DFT results

1. MnCoSeO₆ (C2/c), at 300 K: r²SCAN+U a-axis κph within one 100 nm crystallite 13 W/mK, κL ∥ b (within one 100 nm grain) 14 W/mK, intragranular κ_lat along the c axis (grain size 100 nm) 6.8 W/mK
2. Cu₃PSe₂S₂ (Pmn2₁): r2SCAN powder SHG coefficient 46.6 pm/V, d_max for E(2ω) ∥ E(ω) 112 pm/V, Miller's ratio 0.060 pm/V
3. Ag₅AsSe₄ (P1): r²SCAN with spin–orbit coupling (remark: The undoped crystal's own electrons and holes change the coefficient by 10 μV/K or more up to 10¹⁸ per cm³ at 900 K, and the second set's often at heavier doping and lower temperature too. Those values hang on the gap, and on giving electrons and holes the same relaxation time. r2SCAN usually makes a gap too narrow. HSE06 gives these bands a gap of 1.52 eV) intrinsic Seebeck coefficient along the direction of highest electrical conductivity at 600 K -218 μV/K, intrinsic Seebeck coefficient along the direction of highest electrical conductivity at 900 K -196 μV/K, Seebeck coeff. (intrinsic, 2nd most conductive direction, 600 K) -810 μV/K, Seebeck coeff. (intrinsic, 2nd most conductive direction, 900 K) -583 μV/K, intrinsic thermopower along the third most conductive direction at 600 K -387 μV/K, intrinsic thermopower along the third most conductive direction at 900 K -337 μV/K
4. Ni₁₉Ge₁₂ (C2): r2SCAN Ni-projected ⟨ωph⟩ 185 cm⁻¹, Ge-projected ⟨ωph⟩ 173 cm⁻¹